First-principles data

SnTi8GeN4O2 [#44] by DFT (PBEsol) -> N(E) within ~0.4 eV of EF 0.502 states/eV per atom
Rh2CaBaO8 [#5] by r2SCAN meta-GGA -> net magnetic moment μ 0.17 μB/atom
rhombohedral diindium trioxide, uniaxial [1-100] strain of -4.5% by EV93 -> calculated bandgap 1.63 eV; vs lab value: unstrained In2O3 (corundum type, R-3c): band gap 3.0 eV (approximate)
NiSrO2 [#63], lattice parameters set to SrZnO2 values by HSE06 hybrid DFT -> net magnetic moment μ 0.50 μB/atom